First-principles data

Compound; Symmetry; Theory; Nearest neighbours (Rh–Zn) [Å]; Nearest neighbours (Ca–Rh) [Å]; Nearest neighbours (Ca–Zn) [Å]
Ca2RhZn; Amm2; r2SCAN; 2.47; 3.02; 3.03